First-principles data

1. orthorhombic Ag2 Bi1 Mg2 Sb1 (Imma, No. 74): r2SCAN meta-GGA (remark: doubtful: the cell and its end members may not have kept one structure) mixing energy relative to MgAgBi and MgAgSb in the P4/nmm structure 5.916 meV per atom